First-principles data

Crystal  Symmetry  System  Theory  Remark  Result
elementary step CH₃OH* → CH₃* + OH* over Ru(0001) in the presence of 2.0 preadsorbed CH₂CHCHCH₂ species per nm²  -  lateral cell area: 1.02 nm²  rev-vdW-DF2  this method missed its lab check on clean surfaces' barriers; a structure isn't fully relaxed; a lower path, on which other bonds change too, may exist; it binds differently on the clean surface  change in apparent activation energy relative to the clean surface, both measured from the gas phase -0.12 eV
bare, unpassivated (101̄0) AlN  -  C atom (in C2H5; bonded to 2 H and C, and to Al of the surface) of the adsorbed product of the step ZnEt2 → ZnEt* + Et*, adsorbate coverage of 1.08 per nm²  PBEsol ΔSCF on r2SCAN+rVV10 geometries  not checked against measurements; the product may have lower forms  core-level C 1s binding-energy shift relative to C bonded to 3 H and C in gaseous ZnEt2 -1.97 eV
O_i near the a-HfO₂/a-InGa₃Zn₂O₈ interface  -  on the a-HfO₂ side, 0.7 Å from interface 1, bonds: 2 O at charge +2, 2 Hf and 2 Zn at charge -2  HSE06  one site in one model; this method missed its lab check  a_iso (17O, atom with the most spin, q = +1) -51.8 MHz
additional cobalt atom in the amorphous TeO₂ matrix  -  charge state q = -1, electron chemical potential at midgap, average over the cells' most stable sites  r2SCAN+rVV10 on r2SCAN geometries  not checked against measurements; a learned potential made the glass; charge or spin leaves the guest in some cells  insertion energy relative to bulk Co 0.69 eV; solution energy relative to a free Co atom -4.21 eV
shorted metal-insulator-metal capacitor with NiAl(110) electrodes and a wurtzite AlN(0001) dielectric  -  8 cation planes thick, CsCl-type NiAl strained to fit the film, abrupt single-domain model, polarized from bottom to top, with one N moved from the film's outermost layer into the electrode at the top interface, one per 42 Å², neutral cell  RPBE on r2SCAN+rVV10 geometries  not checked against measurements; the electrode is strained by up to 6.0%; includes a slide or shear of the stack; includes the electrode's rearranging  energy change on moving that nitrogen atom into the electrode 4.06 eV
amorphous Ga-Zn mixed oxide with a molar Ga-to-Zn ratio of 1:2  -  Zn atom (bonded to 4 O; 3.26 Å from the defect) at an O vacancy holding one H (charge +1; as H on metal; the missing O was bonded to 1 Ga and 2 Zn; nearest metals Ga at 1.8 Å, Zn at 1.9 Å, Zn at 2.4 Å, Zn at 3.3 Å and Zn at 3.4 Å)  r²SCAN  not checked against measurements; a learned potential made the glass; without the cell's charged background, about 0.2 eV higher per unit of positive charge; with the core hole its sign may differ  initial-state Zn 1s core-level binding energy shift relative to the Zn average in the defect-free film -0.08 eV; initial-state Zn 1s core-level binding energy shift relative to the same atom in the defect-free structure 0.14 eV
orthorhombic NiSi  Pnma, No. 62  randomly distributed substitutional V on Ni sites, defect concentration 24% on the Ni sublattice, 12.0 per 100 sites overall, FM starting configuration  GGA-PBEsol  a cell changed shape, which a film might not allow  minimum interatomic distance r_min for V-V pairs 2.46 Å; d_min(V–Ni) 2.57 Å; d_min(V–Si) 2.31 Å; minimum interatomic distance r_min for Ni-Ni pairs 2.50 Å; d_min(Ni–Si) 2.22 Å; minimum interatomic distance r_min for Si-Si pairs 2.40 Å
gas-phase dissociative electron attachment e⁻ + Zr(OMe)4(NHMe2) → Zr(OMe)3(NHMe2) + OCH3⁻  -  -  r2SCAN-D4//ωB97X-D3(BJ)  not checked against measurements  thermochemical threshold at 0 K 3.21 eV